DFT results

With r2SCAN on r2SCAN+rVV10 geometries, we obtain for a surface O atom (bonded to 2 Hf, and to Ta of the adsorbate; 0.1 Å above the adsorbate-free surface's top heavy atom) beside intact adsorbed TaCl5 on pristine (-111) facet of m-HfO2 (coverage 0.76 per nm²) an O Bader charge (ground state) of -1.20 e and a final-state Bader charge of O, including the core-hole charge of -0.76 e. Calculations on a surface O atom (bonded to Si; accepting an H bond from O; 3.5 Å below the adsorbate-free surface's top heavy atom) beside reacted 1,3-dimethylimidazol-2-ylidene (turned into C5H9N2 (with H from the slab, with no bond to the surface)) on amorphous SiO2 surface with OSiMe3 and OH densities of 2.1 and 2.1 nm⁻², respectively (coverage 0.69 per nm²) with r2SCAN on r2SCAN+rVV10 geometries (remark: one small patch, and a learned potential made the glass; the surface is metastable, as it has a lower form; other products may be lower) yield an O Bader charge (ground state) of -1.54 e and a final-state Bader charge of O, including the core-hole charge of -0.85 e. With r2SCAN on r2SCAN+rVV10 geometries, we obtain for a surface O atom (bonded to 3 Al; 2.4 Å below the adsorbate-free surface's top heavy atom) beside reacted HNMe2 (turned into C2H8N (with H from the slab, with no bond to the surface)) on hydroxylated α-Al2O3(0001) (5.1 terminal OH/nm², 5.1 bridging OH/nm²) (coverage 0.73 per nm²) (remark: other products may be lower) an O Bader charge (ground state) of -1.66 e and a final-state Bader charge of O, including the core-hole charge of -0.93 e.